Computed values

At the transition-state theory on optB88-vdW//r2SCAN+rVV10 level, the reaction [C2H3O2]* + Hf(MeCp)2Me2 → Me* + [C2H3O2]Hf(MeCp)2Me (Hf(MeCp)2Me2 = dimethylbis(methylcyclopentadienyl)hafnium) at a full inhibitor layer of acetic acid (bound by AcOH + NH2* → C2H3O2* + NH3; 4.3 per nm²) on amorphous Si3N4 with 4.3 NH2 and 4.3 NH per nm² (1.16 nm² cell, gas at 10 Pa) (remark: not checked against measurements; its edge-sharing tetrahedra may be unusually reactive; one patch of a glass that a learned potential made; the slab has a lower form; with estimated vibrations) shows a −kB d ln k_des/d(1/T) of the gaseous product at 250 °C of 1.11 eV and a log10 of the desorption rate constant of the gaseous product in s⁻¹ at 250 °C of 9.2.
According to transition-state theory on r2SCAN+rVV10, the reaction O-H* + Ru(dmpd)2 → O-Ru(dmpd)* + Hdmpd (Ru(dmpd)2 = bis(2,4-dimethylpentadienyl)ruthenium) on non-crystalline SiO2 with 4.1 surface OH groups per square nanometer (at a gas pressure of 10 Pa, in a 1.45 nm² simulation cell) (remark: not checked against measurements; one patch of a glass that a learned potential made; the slab has a lower form) has a −kB d ln k_des/d(1/T) of the gaseous product at 250 °C of 1.55 eV, a log₁₀ of the Arrhenius prefactor for desorption of the gaseous reaction product, in s⁻¹, at 250 °C of 19.7 and a log10 of the desorption rate constant of the gaseous product in s⁻¹ at 250 °C of 4.7.